Formula	System	Theory	Remark	Result
amorphous HfSiO4	Co on Si's site, mean over sites	HSE	this method failed its lab check; a learned potential made the glass	effective correlation energy U (charge -1) 0.95 eV; effective correlation energy U (charge -2) 2.89 eV
non-crystalline Si0.58Al0.42O0.77N0.68	-	r2SCAN+rVV10	a learned potential made the glass; this method failed its lab check; its conductivities tend to be low	Allen-Feldman thermal conductivity at 300 K 1.32 W/(m K); thermal diffusivity at 300 K 0.611 mm²/s
non-crystalline TiO2-TeO2 (29 mol% TiO2, balance TeO2)	-	r2SCAN+rVV10	a learned potential made the glass; this method failed its lab check; its conductivities tend to be low	Allen-Feldman thermal conductivity (100 K) 0.331 W/(m K); Allen-Feldman thermal conductivity (150 K) 0.442 W/(m K); Allen-Feldman thermal conductivity (200 K) 0.521 W/(m K); Allen-Feldman thermal conductivity (250 K) 0.578 W/(m K); Allen-Feldman thermal conductivity (400 K) 0.672 W/(m K); Allen-Feldman thermal conductivity (500 K) 0.702 W/(m K)
non-crystalline S64Ge36	-	r²SCAN	a learned potential made the glass	static dielectric constant 7.244
non-crystalline N0.5714Si0.4286	Tl-for-Si substitution (Tl(Si)), mean over sites	HSE	this method missed its lab check in oxides; a learned potential made the glass; only 1 of 6 sites gave a value	vertical level above valence band (charge 0 to -1) 1.88 eV; vertical level below conduction band (charge 0 to -1) 2.04 eV
non-crystalline B30C35Si35 (ρ = 2.308 g/cm³)	-	r2SCAN+rVV10	a learned potential made the glass	pressure -6.5 GPa
non-crystalline Hf0.54Si0.39Al0.07O0.79N0.79	-	r2SCAN+rVV10	a learned potential made the glass	harmonic heat capacity (500 K) 0.405 J/(g K); harmonic heat capacity (600 K) 0.425 J/(g K)
non-crystalline Al42.86N14.29O42.86	C-for-O substitution (C(O)), mean over sites	HSE	this method missed its lab check in oxides; a learned potential made the glass; only 1 of 6 sites gave a value	vertical level above valence band (charge 0 to -1) 5.04 eV; vertical level below conduction band (charge 0 to -1) -0.38 eV